[PBEsol] L21 InNi2U, La-on-U substitution (La_U), 1 out of 8: length of lattice vector a = 6.425 Å, avg. dopant–NN distance (8 neighbors) = 2.962 Å, change in average atomic volume = 2.272 %